bare α-Al2O3 (1-102) substrate, surface Al atom (bonded to 5 O, and to F of the adsorbate; level with the adsorbate-free surface's top heavy atom) beside reacted HF (split into F (on Al) and H (on O)), adsorbed at a surface density of 0.82 × 10¹⁴ per cm² by r²SCAN+rVV10 (remark: other products may be lower) => min. Al-O bond distance 1.79 Å, longest Al-O bond distance 2.23 Å, bond length between surface Al and adsorbate F 1.72 Å